formula; space group; case; method; remark; result
bond-switch-generated a-SiO2 of normal density; -; reaction Si-O + HF → Si-F + H-O of one molecule with one Si-O bond, one scissile bond of 1.62 Å selected for a low-lying transition state, with 4 O around the target Si and 2 Si around the leaving O, whose other bond is at 122° to it; r²SCAN on r²SCAN+rVV10 geometries; "barely checked against measurements; the glass is a bond-switching model; probably about 0.2 eV too low, to judge by coupled cluster on molecules; the attacked bond doesn't fully break"; "reaction barrier measured from the free molecule and the empty glass 0.26 eV; activation energy relative to the molecule's lowest-energy state next to the bond 0.62 eV"
(11-20) slab in vacuum with 3 cation layers cleaved from bulk wurtzite GaN (space group P6_3mc); -; clean slab; r²SCAN+rVV10; "not checked against measurements; the k-mesh can miss a band edge"; "mean ionization potential (IP) of the top and bottom surfaces 5.81 eV; EA (average of both surfaces) 4.24 eV; computed VBM–CBM gap (counting any surface states) 1.57 eV"
gas-phase reaction Se(OEt)2 → SeH(OEt) + MeCHO; -; -; ωB97M(2)//PBE0-D3(BJ); not checked against measurements; one-step activation enthalpy at 298 K 191.7 kJ mol⁻¹
oxygen vacancy (V_O) in amorphous gallium zinc oxide with Ga:Zn = 1:2; -; model 3 (156 atoms/cell); HISS; "a learned potential made the glass; not checked against measurements; corrected for the glass's own relaxation"; migration energy for long-range transport measured from the global-minimum site, charge state +2 1.25 eV
Ge in place of one Cu atom 5.4 Å below the Cu(100) surface; -; -; rev-vdW-DF2; this method missed its lab check on pure metals; E_sub (Ge replacing Cu, solid Ge and Cu as references) -0.01 eV
B-substituted wurtzite AlN (16.7% cation-site substitution); -; film orientation (0001), 0% biaxial strain, single quasi-random Al40B8N48 supercell, lowest unconstrained path located for switching 48 formula units; r²SCAN; not checked against measurements; polarization switching barrier 77.9 meV per formula unit
180° domain wall on (110) in polar orthorhombic (Pca21) Hf0.75Zr0.25O2; -; with the tetragonal pattern kept and the polar layers shifted by half a cell, cations ordered with one Zr in each 12-atom cell; r²SCAN+rVV10; not checked against measurements; "computed VBM–CBM gap (of a single domain, on the supercell's k-mesh) 4.71 eV; computed VBM–CBM gap (with the walls, on the supercell's k-mesh) 4.59 eV; valence band edge relative to the single-domain value 0.09 eV; ΔE_CBM (vs. single domain) -0.02 eV"
monoclinic hafnia; P21/c, no. 14; complex of H in an interstitial position and H in an interstitial position, charge +1, spin 1/2, about C1 symmetry, nucleus: Hf with 7 O at 2.05 to 2.24 Å, 3.33 Å from the atom with the most spin; r²SCAN on HSE06 geometries; "hardly checked against measurements for such a metal; this charge is never the stable one; the orbital term is left out, and may be large; the isotropic part lacks core polarization"; "¹⁷⁷Hf Fermi contact hyperfine interaction 11.6 MHz; ¹⁷⁷Hf anisotropic hyperfine parameter b (A∥ = a + 2b) -0.82 MHz"
gaseous RuCl(CO)⁻; -; triplet, anion of: carbonylchlororuthenium; r²SCAN-D4//ωB97X-D3(BJ); the singlet is spin-contaminated, so the true gap is probably about twice this; singlet energy relative to the triplet (without ZPE) 0.36 eV
aqueous-phase Ge–H bond breaking by the HF2⁻ ion in GeH(GeH3)2-H (a molecular model of germanium); -; no further explicit waters, etchant at 1 mol/L, direct path with no adduct; LC-ωPBE-D3(BJ)/SMD//B3LYP-D4; "this method missed its lab check; the change with temperature is unreliable; with so few waters the separated reactants lie too high, so the etchant seems too reactive; ωB97M-V's barriers for Ge and SiGe are far above those from measured etch rates"; log10(k_Eyring/s⁻¹) per bond at 80 °C with 1 mol/L etchant -8.0
CHCHCHCHCCHC(ads) → CHCCHCHCCHC(ads) + H(ads) on the Ru(10-11) surface; -; -; RPBE//rev-vdW-DF2; close to its periodic image, so may depend on the cell's size; energy barrier for the surface reaction from the adsorbed initial state 0.40 eV
SiH3(NEt2) adsorbed on amorphous Al2O3 with 7.2 OH per nm²; -; coverage 0.90 per nm², intact; r²SCAN+rVV10; "not checked against measurements; one small patch, and a learned potential made the glass; the surface is metastable, as it has a lower form"; adsorption energy E_ads (negative = exothermic) -1.21 eV